{"compound": "4H-carborundum", "system": "H interstitial defect (H(i)), 4H polytype, charge 0, spin 1/2, about C3v symmetry, nucleus: C with 4 Si at 1.88 to 1.89 Å, 2.31 Å from the atom with the most spin, mean of 3 alike", "method": "PBEsol on HSE06 geometries", "remark": "this charge is never the stable one", "isotropic ¹³C hyperfine coupling a [MHz]": 15.7, "axial ¹³C hyperfine coupling b (A∥ = a + 2b) [MHz]": 3.81, "net spin on the atom (in its Voronoi cell) [electrons]": 0.036}
{"compound": "chlorine incorporated substitutionally at one site in the highest atomic plane of the stepped rhodium (211) surface", "system": "optimized geometry has Cl off its nominal site", "method": "r2SCAN+rVV10 on rescaled rev-vdW-DF2 geometries", "remark": "the same calculation in rev-vdW-DF2 missed its lab check on pure metals; the slab may have a lower magnetic state", "substitution energy (Cl taken from gaseous HCl minus ½ H2, Rh returned to solid Rh) [eV]": -1.34, "segregation energy (from the like site 4.5 Å deep, negative if this site is favored) [eV]": -4.95}
{"compound": "InAl7N8", "space_group": "Cm", "system": "Cr on Al's site, an ordered alloy, on the 4b site with 4 N neighbours at a mean 1.89 Å", "method": "DD-RSH-CAM", "distance from the Cr atom to its nearest neighbour, N (charge +1) [Å]": 1.83, "displacement of the Cr atom from the lattice site (charge +1) [Å]": 0.03, "distance from the Cr atom to its nearest neighbour, N (charge 0) [Å]": 1.93, "displacement of the Cr atom from the lattice site (charge 0) [Å]": 0.05, "distance from the Cr atom to its nearest neighbour, N (charge -1) [Å]": 2.07, "displacement of the Cr atom from the lattice site (charge -1) [Å]": 0.07}
{"compound": "the reaction SiCH3* → CH3* + Si* on Ni-terminated δ-Ni2Si(100) (axes b < a < c)", "method": "harmonic transition-state theory on rev-vdW-DF2", "remark": "this method missed its lab check on barriers; the surface itself rearranges", "log10 of the forward rate constant in s⁻¹ (200 °C)": 3.4, "log10 of the forward rate constant in s⁻¹ (300 °C)": 5.0, "log10 of the forward rate constant in s⁻¹ (400 °C)": 6.2, "log10 of the backward rate constant in s⁻¹ (300 °C, per site at unit coverages)": 8.8}